Computed values

With DFT (r2SCAN), we obtain for Ba4La2O12RuSb (space group C2/m, no. 12) a sizes of spin moments (with spin-orbit coupling, Ru) of 1.61 μB.

With DFT (r2SCAN), we obtain for Ca2GaRh3Si4 (space group P-4m2, no. 115) a reflectance (450 nm) of 41 %, a reflectance (550 nm) of 49 %, a reflectance (633 nm) of 65 % and a reflectance (650 nm) of 66 %.